First-principles data

r²SCAN+SOC run on HfIr₃B₄ in P-3, neutral V(Ir), 48-atom cell finished: N(E) within ~0.4 eV of E_F = 0.226 states/eV per atom
PBEsol run on Ru2Ir2Co3 in Cm finished: N(E) within ~0.4 eV of E_F = 1.212 states/eV per atom, spin polarization near the Fermi level = -19.00 %, maximum spin magnetic moment on a single atom = 1.690 μ_B
r2SCAN run on TiAuAl2 in P4/mmm finished: N(E) within ~0.4 eV of E_F = 0.444 states/eV per atom
TM run on tungsten diarsenide in C2/m, vanadium-for-W substitution, 1 in 12 finished: N(E) within ~0.4 eV of E_F = 0.424 states/eV per atom
LAK run on TaWCN in P-6m2 finished: N(E) within ~0.4 eV of E_F = 0.152 states/eV per atom
rev-vdW-DF2 run on V8Rh in I4/mmm, neutral Rh-on-V antisite (next to 8 V), 27-atom cell finished: N(E) within ~0.4 eV of E_F = 1.004 states/eV per atom
PBEsol run on Mo₆Ni₇ in R-3m finished: N(E) within ~0.4 eV of E_F = 1.183 states/eV per atom
BEEF-vdW run on La2Au3AgAl4 in C222, In substituting for Al (site 2 of 3), 1 in 12 finished: N(E) within ~0.4 eV of E_F = 0.562 states/eV per atom
r²SCAN+rVV10 run on MnCo2CuN in P2/m, Cd substituting for Cu, 1 in 6 finished: N(E) within ~0.4 eV of E_F = 0.542 states/eV per atom, spin polarization near the Fermi level = -52.61 %, total spin moment per cell = 39.01 μ_B, maximum spin magnetic moment on a single atom = 3.251 μ_B
PBEsol run on CrPdAu2 in P4/mmm finished: N(E) within ~0.4 eV of E_F = 0.675 states/eV per atom, spin polarization near the Fermi level = 80.42 %, maximum spin magnetic moment on a single atom = 3.584 μ_B
r²SCAN+D3(BJ) run on NbMo3S7Se in Pm, Bi substituting for Mo (next to 6 S), 1 in 6 finished: N(E) within ~0.4 eV of E_F = 0.187 states/eV per atom
HSEsol run on La₃Ag₄Sn₂Ge₂ in C2/m finished: N(E) within ~0.4 eV of E_F = 0.229 states/eV per atom